DFT results

At the r2SCAN on HSE06 geometries level, calcium replacing aluminum paired with magnesium replacing aluminum in AlN (charge +1, spin 3/2, about Cs symmetry, nucleus: Mg with 4 N at 1.98 to 2.11 Å, part of the defect, 2.11 Å from the atom with the most spin) (remark: a state with opposed spins is lower; the ground state is unsure; the isotropic part lacks core polarization) shows an isotropic part of the ²⁵Mg hyperfine tensor of 1.53 MHz and a ²⁵Mg axial hyperfine parameter b (A∥ = a + 2b) of -0.27 MHz.
According to PBEsol on HSE06 geometries, platinum replacing magnesium in MgO (charge 0, spin 1, about Oh symmetry, nucleus: Mg with 6 O at 2.02 to 2.11 Å, 4.25 Å from the atom with the most spin, mean of 6 alike) (remark: the isotropic part lacks core polarization) has an isotropic part of the ²⁵Mg hyperfine tensor of -2.92 MHz and a ²⁵Mg axial hyperfine parameter b (A∥ = a + 2b) of -0.28 MHz.
According to hybrid DFT (HSE06), lanthanum replacing hafnium paired with magnesium replacing hafnium in ZrHfO<sub>4</sub> [Pc, no. 7] (polar orthorhombic phase, Hf and Zr in alternate (001) planes, charge 0, spin 1/2, about C1 symmetry, nucleus: Mg with 6 O at 2.00 to 2.27 Å, part of the defect, 3.09 Å from the atom with the most spin) (remark: a lower, rearranged state exists; the isotropic part lacks core polarization) has an isotropic part of the ²⁵Mg hyperfine tensor of 0.29 MHz and a ²⁵Mg axial hyperfine parameter b (A∥ = a + 2b) of -0.12 MHz.
At the hybrid DFT (HSE06) level, B on Ga's site next to Mg on Ga's site in wurtzite GaN [P63mc] (charge 0, spin 1/2, about C1 symmetry, nucleus: Mg with 4 N at 2.03 to 2.13 Å, part of the defect, 3.81 Å from the atom with the most spin) (remark: the isotropic part lacks core polarization) shows an isotropic part of the ²⁵Mg hyperfine tensor of 0.00 MHz and a ²⁵Mg axial hyperfine parameter b (A∥ = a + 2b) of -0.08 MHz.
According to hybrid DFT (HSE06), magnesium replacing aluminum paired with nitrogen replacing oxygen in theta-Al<sub>2</sub>O<sub>3</sub> (charge +1, spin 1/2, on the O site with 3 Al at a mean 1.83 Å and the Al site with 6 O at a mean 1.93 Å, about C1 symmetry, nucleus: Mg with 5 O at 1.94 to 2.08 Å, part of the defect, 2.75 Å from the atom with the most spin) (remark: the isotropic part lacks core polarization) has an isotropic part of the ²⁵Mg hyperfine tensor of 0.15 MHz and a ²⁵Mg axial hyperfine parameter b (A∥ = a + 2b) of -0.33 MHz.